DFT results

| Formula | Symmetry | Case | Theory | Result |
|---|---|---|---|---|
| Sc2Ni2Sn | P4/mbm | +1.5% uniaxial strain along [001], other dimensions held | PET-OMAD-S (machine-learned potential) | energy relative to the unstrained cell 1.492 meV/atom; uniaxial stress, positive in tension 1.903 GPa |
| ScLuSi<sub>2</sub>O<sub>7</sub> | #5 | uniaxial strain ε = -0.75% along [100] | SevenNet-l3i5 (machine-learned potential) | energy relative to the unstrained cell 0.485 meV/atom; uniaxial stress, positive in tension -1.665 GPa |
| ScAl3O6 | Cm | +1.2% biaxial strain in the (100) plane | rigid-ion Morse (force field) | energy relative to the unstrained cell 2.599 meV/atom; mean in-plane stress, positive in tension 3.435 GPa |
| CeTh<sub>2</sub>O<sub>6</sub> | #71 | uniaxial strain ε = +0.8% along [001] | DFT (PBEsol) | energy relative to the unstrained cell 0.606 meV/atom; uniaxial stress, positive in tension 1.684 GPa |